Computed values

With r2SCAN, we obtain for an O atom (bonded to 2 In, 1 Ga and 1 Zn; 3.94 Å from the defect) at an O vacancy with one H 2.7 Å away (charge -1; as H on metal; the missing O was bonded to 1 In and 3 Zn; the metals nearest to the vacant site are Zn at 1.6 Å, Zn at 1.8 Å, In at 2.0 Å, Zn at 2.2 Å and Zn at 3.1 Å) in amorphous oxide with a metal composition of In:Ga:Zn = 5:1:6 (remark: such values missed their lab check; a learned potential made the glass; it may ionize in a larger cell; metals trap two of the electrons, and in HSE06 such forms are almost never as stable as charge +1) a ¹⁷O quadrupolar coupling constant C_Q of 3.33 MHz and a quadrupole asymmetry parameter η of 0.56.

With r²SCAN+rVV10, we obtain for a single Os adatom on bare TaC(100) a shortest adatom–C bond length at the saddle point of the hop with the lowest activation energy of 2.00 angstrom, a Δz from the clean surface's topmost atom, at the saddle point of the hop with the lowest activation energy of 1.60 angstrom, a Bader charge in the transition state (TS) of the easiest hop of -0.30 e and an unsigned Hirshfeld spin moment of the adatom in the transition state for the easiest hop of 0.00 Bohr magnetons.

With rev-vdW-DF2//r²SCAN+rVV10, we obtain for the removal of one surface atom as SiF2(g) on silicon (100)-(2×1) with a single bromine on each dimer atom, after 6.8 Br per nm² are replaced by fluorine (lateral cell area of 1.18 nm²) (remark: not checked against measurements; an upper bound) an E_removal (easiest site found, any ligands from the surface) of 4.12 eV.

With PBEsol ΔSCF on r²SCAN+rVV10 geometries, we obtain for a surface Rh atom (bonded to 9 Rh, and to C and Ru of the adsorbate; 0.3 Å above the adsorbate-free surface's top heavy atom) beside intact adsorbed RuCp2 on bare Rh(111) (coverage 1.01 per nm²) (remark: its lab check passed, but had no case like this; partly dissociated, with a bond stretched by over 18%; at best metastable, as a reacted form is lower) a Rh 3d5/2 core-level binding energy (CLBE, Fermi-level reference, aligned to one measured peak) of 306.97 eV and a Rh 3d5/2 BE shift from the substrate signal of -0.25 eV.

With rev-vdW-DF2, we obtain for SiH₂Br₂(a) → SiHBr₂(a) + H(a) on the W(110) facet (remark: this method missed its lab check; it probably has a faster way to split; the saddle is mainly another motion than the bond's breaking; further bonds break past the saddle) an intrinsic activation energy of the surface step, from the adsorbed reactant of 0.13 eV and an apparent activation barrier, referenced to the gas-phase reactant of -2.75 eV.

With r²SCAN on r²SCAN+rVV10 geometries, we obtain for one triplet O2 molecule in non-crystalline HfAl₂O₅ (one amorphous cell, at the diffusion path's bottleneck, nearest atom 1.74 Å from its center in the gas-free matrix, minimum penetrant–matrix distance O–Al 1.92 Å) (remark: not checked against measurements; a learned potential made the glass; bonds of the glass change; the search can miss sites where the gas takes an electron or reacts; for the intact gas, which may also react with the glass; what the saddle joins is unconfirmed; the gas is partly an ion, which semilocal DFT favours; some of the gas's spin passes to the glass; one of the path's saddles is unconfirmed, so the barrier may be too low; a lower path may be missing; the top is approximate, as no saddle converged) an overall permeation barrier along the optimal minimum-energy path (MEP) through the glass, referenced to the isolated gas species of 4.59 eV and an activation energy for diffusion, from the most stable site to the top of the easiest path through the glass of 4.05 eV.

With r²SCAN+rVV10, we obtain for the reaction PH3(g) + Cl* → PH2* + HCl(g) (exchange with a surface group; the molecule's H atom bonds to the surface group's Cl atom, and the rest of the molecule stays on the surface) at a surface Ga atom at the trench's edge on otherwise clean GaAs(001)-β2(2×4) (a neighbouring As bears H, 2.55 nm² cell) (remark: not checked against measurements; a higher saddle may lie on the way; the barrier may be largely the molecule's release from another site; the path ends above the lowest product, and the step's own rise may be far lower) a max(E_j − E_i) over all states i and later states j of the reaction path, including the desorbed state of 2.27 eV.

With transition-state theory with Eckart tunneling on ωB97M-V//ωB97X-D3(BJ), we obtain for the vapor-phase ligand metathesis of TiF₄ with SnCl₄ giving TiClF₃ and SnCl₃F (remark: not checked against measurements) a common logarithm of the high-pressure limiting rate coefficient in cm³ molecule⁻¹ s⁻¹ at 100 °C of -18.5, a common logarithm of the high-pressure limiting rate coefficient in cm³ molecule⁻¹ s⁻¹ at 200 °C of -17.6, a common logarithm of the high-pressure limiting rate coefficient in cm³ molecule⁻¹ s⁻¹ at 300 °C of -16.9 and a common logarithm of the high-pressure limiting rate coefficient in cm³ molecule⁻¹ s⁻¹ at 400 °C of -16.5.

Calculations on the complex formed by a Hf substitutional on Si and an O substitutional on N in β-silicon nitride (charge +1, on the N site with 3 Si at 1.73 Å, atom: N with 2 Si at 1.70 to 1.71 Å and 1 Hf at 1.97 Å, 2.0 Å from the defect) with r²SCAN ΔSCF (remark: such values missed their lab check) yield a N 1s BE shift referenced to the same crystallographic site in the pristine host of -0.22 eV, a ΔE_B(N 1s) relative to the perfect-crystal N site average of -0.12 eV, an initial-state N 1s binding-energy shift with respect to the corresponding site in the pristine crystal of -0.01 eV and a screening contribution to the N 1s binding-energy shift with respect to the corresponding site in the pristine crystal of -0.21 eV.

Calculations on an intermediate of the gas-phase abstraction NiCl2 + GeH3 → NiCl + GeH3Cl (doublet, with both the old and the new bonds) with ωB97X-D3(BJ) yield a relative entropy at 298 K and 1 bar (vs. separated reactants) of -132.8 J/(mol K), a Ni–Ge distance for the extra bond between the two reactants of 2.80 angstrom, a Mayer bond order (MBO) of the additional Ni–Ge bond linking the reactants of 0.17, a sum of Hirshfeld atomic charges Σq over the fragment from reactant 1 of -0.29 e and a summed atomic spin populations Σρ_spin of the reactant 1 fragment of 1.01.

With r2SCAN, we obtain for Cu on Si's site at the Si core of the 90° Shockley partial in SiC (F-43m) (Burgers vector 1/6⟨112⟩, line along ⟨110⟩, glide plane (111), core structure: glide set, with the double-period reconstruction, one defect per 12.3 Å of line) (remark: not checked against measurements) a (+1/0) transition level above the bulk valence band maximum for the defect at the dislocation core of 0.67 eV, a (0/-1) transition level above the bulk valence band maximum for the defect at the dislocation core of 1.37 eV, a bulk defect level (+1/0) above E_v of 0.08 eV, a bulk defect level (0/-1) above E_v of 1.10 eV and a bulk defect level (-1/-2) above E_v of 1.68 eV.

Calculations on Al(MeCp)Cl2 adsorbed on Al-terminated D023-ZrAl3(110) with detailed balance with unit sticking on rev-vdW-DF2 (remark: this method missed its lab check on binding energies) yield a log10 of the desorption rate constant in s⁻¹ at 200 °C of -7.1, a log10 of the desorption rate constant in s⁻¹ at 300 °C of -2.8 and a log10 of the desorption rate constant in s⁻¹ at 400 °C of 0.2.